Simulation summary

When Cd substituting for Sn in Ti6PtSn2 [P-62m] (1 in 6) is calculated with SCAN, the DOS within ~0.4 eV of E$_{F}$ is 1.038 states/eV per atom. We ran vdW-DF-cx on an In$_{Mo}$ center in TiMoS$_{2}$Te$_{2}$ [No. 187] (1 in 4) and found that its DOS within ~0.4 eV of E$_{F}$ is 0.688 states/eV per atom. When a P$_{i}$ (q = 0) center in Mo$_{2}$P$_{3}$ [No. 187] (35-atom cell) is calculated with v2-sregTM, the DOS within ~0.4 eV of E$_{F}$ is 0.352 states/eV per atom. When ScHfZr2 [Pnma] is calculated with optB88-vdW, the DOS within ~0.4 eV of E$_{F}$ is 1.044 states/eV per atom. We ran r2SCAN+SOC on a V$_{Ba}$ (q = 0) center in Ba$_{2}$Au$_{3}$AgGa$_{4}$ [No. 115] (30-atom cell) and found that its DOS within ~0.4 eV of E$_{F}$ is 0.495 states/eV per atom. We ran DFT-PBEsol on a V$_{Mg}$ (q = 0) center in MgPd$_{5}$Te [No. 123] (28-atom cell) and found that its DOS within ~0.4 eV of E$_{F}$ is 0.394 states/eV per atom. We ran DFT (LDA) on ScZrSe3 [P-6c2] and found that its DOS within ~0.4 eV of E$_{F}$ is 0.323 states/eV per atom. We ran hybrid DFT (HSE06) on Nb$_{2}$MoGa$_{2}$ [No. 127] and found that its DOS within ~0.4 eV of E$_{F}$ is 0.316 states/eV per atom. We ran HISS on Li substituting for Al in Ta3AlC2 [P63/mmc] (1 in 8) and found that its DOS within ~0.4 eV of E$_{F}$ is 0.221 states/eV per atom. We ran MS-PBEl on a v$_{Ni}$ (q = 0) center in VNi [No. 129] (32-atom cell) and found that its DOS within ~0.4 eV of E$_{F}$ is 0.906 states/eV per atom. When Ca2Pd4InSn [P-3m1] is calculated with DFT-PBEsol, the DOS within ~0.4 eV of E$_{F}$ is 0.467 states/eV per atom. We ran DFT-PBEsol on a V$_{Pt}$ (q = 0) center (4-fold site) in Y$_{2}$Pt$_{3}$AuGa$_{4}$ [No. 115] (30-atom cell) and found that its DOS within ~0.4 eV of E$_{F}$ is 0.524 states/eV per atom. When a W$_{Mo}$ center (site 2 of 2) in HfNb$_{3}$Mo$_{2}$N$_{6}$ [No. 156] (1 in 8) is calculated with DFT (r2SCAN), the DOS within ~0.4 eV of E$_{F}$ is 0.380 states/eV per atom. When a Pt$_{Rh}$ center (site 1 of 3) in Sc$_{2}$Ir$_{3}$Rh$_{3}$B$_{4}$ [No. 10] (1 in 6) is calculated with r2SCAN+SOC, the DOS within ~0.4 eV of E$_{F}$ is 0.360 states/eV per atom. When IrBiSe [No. 14] is calculated with DFT (LDA), the DOS within ~0.4 eV of E$_{F}$ is 0.190 states/eV per atom. When a Co$_{Cr}$ center in CrAu$_{5}$ [No. 65] (1 in 4) is calculated with DFT (r2SCAN), the DOS within ~0.4 eV of E$_{F}$ is 0.348 states/eV per atom, the electron spin polarization in an energy window around E$_{F}$ is 3.15 %, the net spin magnetic moment per cell is 2.278 Bohr magnetons and the highest spin moment of any atom is 3.941 Bohr magnetons. We ran DFT (LDA) on PdHgRh2O6 [Cmmm] and found that its DOS within ~0.4 eV of E$_{F}$ is 0.652 states/eV per atom. We ran BEEF-vdW on a Pb$_{Sn}$ center in La$_{3}$NiSn [No. 194] (1 in 6) (remark: doubtful: the cells may differ in a second way, such as a distortion that only some of them made, so their differences needn't come from the stated change) and found that its DOS within ~0.4 eV of E$_{F}$ is 1.164 states/eV per atom. We ran DFT (r2SCAN) on a neutral Si-on-Cu antisite in ErCuSi [P63/mmc] (24-atom cell) (remark: doubtful: the cells may be in different spin or electronic states, so their differences needn't come from the stated change) and found that its DOS within ~0.4 eV of E$_{F}$ is 1.131 states/eV per atom, its electron spin polarization in an energy window around E$_{F}$ is -63.96 %, its net spin magnetic moment per cell is 23.87 Bohr magnetons and its highest spin moment of any atom is 2.889 Bohr magnetons. We ran DFT (r2SCAN) on an Au$_{Ag}$ center (next to 6 Ag and 6 Co) in Co$_{5}$Ag$_{3}$ [No. 1] (1 in 12) and found that its DOS within ~0.4 eV of E$_{F}$ is 0.738 states/eV per atom, its electron spin polarization in an energy window around E$_{F}$ is -65.47 %, its net spin magnetic moment per cell is 36.84 Bohr magnetons and its highest spin moment of any atom is 1.967 Bohr magnetons. When a Ti$_{Al}$ (q = 0) center (site 2 of 3) in Ti$_{6}$CuAl$_{5}$ [No. 65] (36-atom cell) is calculated with TM, the DOS within ~0.4 eV of E$_{F}$ is 0.960 states/eV per atom. We ran r2SCAN+rVV10 on a Fe$_{Ni}$ (q = 0) center (next to 4 Co, 4 Ni and 4 Pd) in FeCo$_{2}$PdNi$_{4}$ [No. 115] (32-atom cell) and found that its DOS within ~0.4 eV of E$_{F}$ is 0.749 states/eV per atom, its electron spin polarization in an energy window around E$_{F}$ is -64.09 %, its net spin magnetic moment per cell is 41.55 Bohr magnetons and its highest spin moment of any atom is 3.191 Bohr magnetons. We ran DFT-PBEsol on a V$_{Ni}$ (q = 0) center (next to 12 Ni) in Ni$_{7}$Al [No. 225] (32-atom cell) and found that its DOS within ~0.4 eV of E$_{F}$ is 1.262 states/eV per atom, its electron spin polarization in an energy window around E$_{F}$ is -41.07 %, its net spin magnetic moment per cell is 11.88 Bohr magnetons and its highest spin moment of any atom is 0.598 Bohr magnetons. When a Ni$_{Co}$ center in TiCo$_{2}$Al$_{5}$ [No. 139] (1 in 8) is calculated with DFT (r2SCAN), the DOS within ~0.4 eV of E$_{F}$ is 0.430 states/eV per atom.